Calculated properties

Within r²SCAN, SrRhPtSn2 (P4/nmm) is found to have a B_0 of 100 GPa.
Fe(CO3)(SO4) (P-1, no. 2) was studied in r²SCAN+U+rVV10, where its B_0 equals 27 GPa.
TiZnAl2 (P4/mmm, no. 123) was studied in r²SCAN, where its B_0 equals 117 GPa.
Within r²SCAN, CaMg5Au2 (Immm) is found to have a B_0 of 50 GPa.
Ba10TiRu4O20 (Fmm2) was studied in r²SCAN, where its B_0 equals 115 GPa.
Within r²SCAN, YCuAuSi2 (I-4m2) is found to have a B_0 of 127 GPa.
Within r²SCAN+rVV10, RhTe6Br3 (R-3c) is found to have a B_0 of 23 GPa.
K2Ca(SO4)2·H2O (P21/m) was studied in r²SCAN, where its B_0 equals 39 GPa.